| Formula | Symmetry | System | Functional | Remark | Highest Γ-point phonon frequency [cm^-1] |
|---|---|---|---|---|---|
| orthorhombic TaW4Mo | Cmm2 | - | PBEsol | without LO-TO splitting | 234 |
| orthorhombic K5H4I | Immm | - | PBEsol+D3 | without LO-TO splitting | 709 |
| trigonal Mn6N | P-31m | (0001)-plane biaxial strain: -1.6% | r²SCAN | without LO-TO splitting | 682 |
| Be3Zn2SeTe4 | R3m | - | PET-OMAD-S (machine-learned potential) | without LO-TO splitting | 517 |